1. CH3CH(CH3)NCCH2 adsorbed on the NiSi (010) facet terminated by nickel and silicon (b axis shortest, c axis longest): rev-vdW-DF2 (remark: this method missed its lab check on binding energies) ΔG_ads (harmonic approximation, 200 °C, 10 Pa) -1.39 eV, ΔG_ads (harmonic approximation, 300 °C, 10 Pa) -1.08 eV, ΔG_ads (harmonic approximation, 400 °C, 10 Pa) -0.78 eV
2. bixbyite indium oxide (Ia-3), H_i-O_i, spin state with total moment 1 μB for defect charge +2 and 0 μB for defect charge +1, metastable form of the defect at charge +2: HISS (remark: the pair isn't bound at some charges; the host itself traps this carrier about as well; this method missed its lab check) (+2/+1) charge transition level above the VBM 0.66 eV, (+2/+1) charge transition level below the CBM 2.88 eV
3. substitutionally doped 2H-MoS2 (P63/mmc, Cl on S, site fraction 6.25%, N_Cl = 2.3×10²¹ cm⁻³), bulk vdW solid, neutral dopant array, undoped-host lattice parameters from r2SCAN+rVV10, site point group 3m, SOC off: HSE06 on r²SCAN+rVV10 geometries (remark: not checked against measurements; another form is close in energy, and other methods may prefer it; the conduction band edge is ill-defined) shift on doping of the fourth-lowest level into which the conduction band edge splits (majority spin) 0.081 eV, spectral weight of the fourth-lowest level into which the conduction band edge splits (majority spin) 18 %, shift on doping of the fifth-lowest level into which the conduction band edge splits (majority spin) 0.379 eV, spectral weight of the fifth-lowest level into which the conduction band edge splits (majority spin) 8 %
4. amorphous Ga-Zn oxide (Ga:Zn = 2:1), 24 Zn atoms, defect-free, quenched sample 7: HSE06 on r²SCAN geometries (remark: such values missed their lab check; a learned potential made the glass) avg. ⁶⁷Zn QCC magnitude (C_Q, all sites) 26.0 MHz, average absolute nuclear quadrupole coupling constant (C_Q) of ⁶⁷Zn for the 21 sites with 4-fold oxygen coordination 26.9 MHz, average absolute nuclear quadrupole coupling constant (C_Q) of ⁶⁷Zn for the 3 sites with 5-fold oxygen coordination 19.7 MHz
5. Ga2O3 with an amorphous structure, Ga atom (bonded to 6 O at 1.95 to 2.07 Å), undefected host, quenched structure no. 7: r²SCAN (remark: such values missed their lab check; a learned potential made the glass) ⁷¹Ga quadrupolar coupling constant C_Q -6.2 MHz, electric-field-gradient (EFG) asymmetry η 0.54
6. V2N (P-31m), Si migration by the interstitial mechanism: r²SCAN (remark: not checked against measurements) barrier to migration parallel to the (001) plane 2.25 eV, 3D migration barrier 2.75 eV, highest saddle-point energy along the Si diffusion path relative to bulk Si 6.35 eV
7. the second transition state in the aqueous cleavage of the In-As bond of In(OH)2(H2O)-AsH2 (a cluster model of InAs) by OH⁻, 2 further explicit waters, etchant at 1 mol/L, hydrolysis; at this point: H transfer: B3LYP-D4/C-PCM In–As distance to the leaving group 4.314 Å, unsigned wavenumber of the imaginary mode 1248 1/cm
8. •As≡Ga3 center near the interface of HfO2 on GaAs(110), 1.2 Å into the GaAs from interface 2, the lower (110) face of GaAs against HfO2, total charge 0, reaction: among the atoms of As• + HCl, a step that breaks As-H, Hf-Cl and Hf-Cl and forms As-Cl, Hf-H and Hf-H: HISS (remark: one path at one site in one model; a more direct path may be much lower; not checked against measurements) TS energy referenced to the separated reactants, neutral dangling bond and gas-phase HCl 2.18 eV
9. the reaction N2* → 2 N* on Pt(111): optB88-vdW//rev-vdW-DF2 (remark: the same calculation in rev-vdW-DF2 missed its lab check) Ea from the adsorbed reactant 3.22 eV, transition-state energy referenced to the vapour-phase reactant 2.94 eV
10. H-terminated Si0.5Ge0.5(100)-(2×1) with one H per dimer atom, etch step (*Ge)2(*SiH)Ge• + SF4(g) → (*Ge)2(*SiH)GeF + SF3(g) (the dangling bond taking F from SF4), 1.22 nm² supercell: HSE06-D3(BJ)//r²SCAN+rVV10 (remark: this method missed its lab check on barriers; one random arrangement of the alloy; semilocal DFT tends to lower or remove radicals' barriers) E_act (adsorbed reactants → TS) 0.60 eV, relative TS energy (separated reactants = 0) 0.23 eV, effective activation energy Ea,eff (largest rise from any state to any subsequent state, desorption included) 0.60 eV
11. Mn(C3H2O4)(OH)(H2O)3⁻ (aq), trigonal bipyramidal, sextet, ligand bound by 1 carboxyl O; ligand, in any protonation state: malonate: ωB97M-V/SMD//B3LYP-D4 with no outer waters HOMO level -8.732 eV, LUMO energy (may be a diffuse state) 0.652 eV, ΔE_solv (continuum model) -384.5 kJ mol⁻¹, dipole moment relative to the centre of mass 20.57 D
12. VSi2 (vanadium disilicide) (P6222), He bound to the Si vacancy, He coordinated by 7 Si and 5 V: RPBE on rescaled r²SCAN geometries (remark: not checked against measurements) Eb of interstitial He to the vacancy (no ZPE, Eb > 0 for attraction) 3.11 eV, vacancy trap binding energy for the helium interstitial (attraction positive, r2SCAN ZPVE included) 3.15 eV
13. monoclinic zirconia, Tc_Zr, charge +1, spin 1, about C1 symmetry, nucleus: Zr with 7 O at 2.04 to 2.28 Å, 3.43 Å from the atom with the most spin: DD-PBE0 on HSE06 geometries (remark: hardly checked against measurements for such a metal; the isotropic part lacks core polarization) ⁹¹Zr anisotropic hyperfine coupling constant b (A∥ = a + 2b) -0.77 MHz
14. 4H-silicon carbide (P63mc), C_Si-Ga_Si, 4H polytype, charge 0, Cs symmetry, local vibrational mode: the 2nd highest of 3, in a phonon gap: r²SCAN (remark: its lab check passed, but had no case like this) harmonic wavenumber 670 1/cm, harmonic frequency with ¹³C substituted for ¹²C at the defect C atom 667 1/cm
15. non-crystalline In–Ga–Zn oxide with [In]:[Ga]:[Zn] = 1:3:6, Zn atom (bonded to 4 O at 1.93 to 2.07 Å), undefected host, quenched structure no. 6: HSE06 on r²SCAN geometries (remark: such values missed their lab check; a learned potential made the glass; the sign means little, as η is near 1) ⁶⁷Zn quadrupolar coupling constant C_Q 18.7 MHz
16. amorphous oxide of In and Zn in the atomic ratio 1:1, O atom (bonded to 2 In and 2 Zn; 3.19 Å from the defect) at an O vacancy holding one H (charge +1; as H on metal; the missing O was bonded to 1 In and 3 Zn; nearest metals Zn at 2.0 Å, In at 2.2 Å, Zn at 2.3 Å, In at 3.0 Å and Zn at 3.1 Å): r²SCAN (remark: such values missed their lab check; a learned potential made the glass; includes a lasting rearrangement of the glass) ¹⁷O quadrupole coupling constant (C_Q) 2.28 MHz, electric-field-gradient (EFG) asymmetry η 0.29
17. the aqueous cleavage of the Si-N bond of Si(NH2)F2-N(SiH3)2 (a cluster model of silicon nitride) by HF2⁻ with NH4⁺, 3 further explicit waters, etchant at 1 mol/L, its parts already together, associative path: ωB97M-V/SMD//B3LYP-D4 (remark: this method missed its lab check) electronic energy of the pre-reaction complex with respect to the separated reactants -26.2 kJ mol⁻¹, electronic energy of the first transition state (Si–F bond formation with hydrogen transfer) with respect to the isolated reactants -30.9 kJ mol⁻¹, ΔE_elec of the first intermediate (adduct) vs. separated reactants -70.9 kJ mol⁻¹, electronic energy ΔE of the second TS (transfer of H) measured from the separated reactants -59.8 kJ mol⁻¹, electronic energy change on forming the second intermediate (an adduct) from the isolated reactants -107.3 kJ mol⁻¹, third-transition-state electronic energy ΔE measured from the isolated reactants (Si–F bond making) -93.3 kJ mol⁻¹
18. alpha-alumina, Cl_O-V_Al, ground-state structure at each charge state q: HSE (remark: the supercell may bias an open shell's anisotropy; not checked against measurements) minimum principal component of the elastic dipole tensor, charge state -1, Fermi level at the valence band maximum (positive for expansion) 11.0 eV, elastic dipole tensor, middle principal component, q = -1, EF at VBM, positive if the defect expands the lattice 14.4 eV, elastic dipole tensor, max. principal value (q = -1, EF at VBM, > 0 for expansion) 22.6 eV
19. amorphous oxide of In and Zn in the atomic ratio 1:3, O atom (bonded to 1 In and 3 Zn; 2.41 Å from the defect) at interstitial H (charge -1; as H on metal; nearest metals Zn at 1.6 Å, Zn at 1.7 Å, In at 3.0 Å, Zn at 3.0 Å and In at 3.1 Å): r²SCAN (remark: such values missed their lab check; a learned potential made the glass; the structure isn't a minimum in HSE06; usually not the lowest form at this charge) ¹⁷O quadrupole coupling constant (C_Q) -3.02 MHz, electric-field-gradient (EFG) asymmetry η 0.57
20. the reaction Ta(CH3OH)(CH3O)3N* → Ta(CH3O)3N* + CH3OH* on N-terminated ε-TaN(10-11): harmonic transition-state theory on optB88-vdW//rev-vdW-DF2 (remark: the same calculation in rev-vdW-DF2 missed its lab check on barriers) log10 of the forward rate coefficient in s⁻¹ at 200 °C 11.8, log10 of the forward rate coefficient in s⁻¹ at 300 °C 12.3, log10 of the forward rate coefficient in s⁻¹ at 400 °C 12.6, log10 of the backward rate constant in site⁻¹ s⁻¹ at 300 °C and unit coverages 4.0
21. hexagonal 2H-MoSe2 (P63/mmc) with Mo sites 4.17% occupied by Re (6.7×10²⁰ dopants/cm³), bulk layered host at its undoped r2SCAN+rVV10 lattice constants, regularly spaced neutral dopants, without spin-orbit effects: LAK on r²SCAN+rVV10 geometries (remark: not checked against measurements) scattering potential of the dopant for conduction electrons (product of cell volume and r.m.s. matrix element, wave vector change 0.63 Å⁻¹, 0.01 eV from the band edge) 21 eV Å³
22. low quartz (silica), C_O-Cu_i, spin state with total moment 1 μB for defect charge -2 and 0 μB for defect charge -3, metastable form of the defect at charge -2: HSE (remark: one charge is never the lowest (negative U); an unsure charge correction; such values missed their lab check) full width at half maximum of the emission band at 0 K for electron capture at charge -2 0.67 eV, photoluminescence linewidth at 0 K for recombination of a valence-band hole with the defect in charge state -3 0.56 eV
23. N grain-boundary diffusion in fcc Au along the Σ5 (210)[001] symmetric tilt boundary: r²SCAN (remark: this method missed its lab check) segregation energy relative to the most stable site in bulk Au (negative = favourable) -0.59 eV
24. third transition state in the aqueous cleavage of the Si-O bond of Si(OH)3-OB(OH)3⁻ (a cluster model of borosilicate glass) by H2F3⁻, 3 further explicit waters, etchant at 1 mol/L, associative path; at this point: Si-O breaks: ωB97M-V/SMD//B3LYP-D4 (remark: continuum solvation is poor at so high a charge) Wiberg index of the scissile Si–O bond to the leaving group 0.22, central Si atomic charge (IAO) 1.94 e, leaving O atom charge (IAO) -0.75 e